First-principles data

Task: estimate the r2SCAN result for an H atom (neighbours Zn at 1.66 Å (which has 3 O), Zn at 1.78 Å (4 O); nearest O at 2.53 and 2.67 Å) at an O vacancy holding one H (charge +1; as H on metal; the missing O was bonded to 4 Zn; nearest metals Zn at 1.7 Å, Zn at 2.0 Å, Zn at 2.2 Å, Zn at 2.7 Å and Zn at 3.2 Å) in amorphous oxide of Ga and Zn in the atomic ratio 1:2 (remark: such values missed their lab check, which had only other elements; a learned potential made the glass).
Answer: NQCC C_Q for ²H 0.053 MHz and EFG asymmetry parameter η 0.36

Task: estimate the HSE06 on r²SCAN geometries result for an H atom (of a hydroxyl; nearest O at 0.968 and 2.22 Å; its O has Zn at 2.08 Å (which has 3 O), In at 2.15 Å (6 O), In at 2.43 Å (6 O)) at interstitial H (charge -1; as a hydroxyl; nearest metals Zn at 2.5 Å, In at 2.6 Å, In at 2.7 Å, In at 2.7 Å and In at 2.7 Å) in InGaZnO₄ quenched into the amorphous state at 3 K ps⁻¹ (remark: such values missed their lab check, which had only other elements; a learned potential made the glass; metals trap two of the electrons, and in HSE06 such forms are almost never as stable as charge +1; includes a lasting rearrangement of the glass).
Answer: NQCC C_Q for ²H 0.292 MHz and EFG asymmetry parameter η 0.03